Calculations on a neutral Mo interstitial in TlMo2O2Cl7 in P-1 (24-atom cell) with TM yield a total spin moment per cell of 4 Bohr magnetons and a largest local magnetic moment (spin contribution) of 1.735 Bohr magnetons. Calculations on the CoNi2 (010) surface in C2/c (film 11.0 angstroms in thickness) with PBEsol yield a DOS near E_F (about ±0.2 eV) of 1.275 states/eV per atom, a spin polarization ratio near the Fermi energy of -75.46 % and a largest local magnetic moment (spin contribution) of 1.967 Bohr magnetons.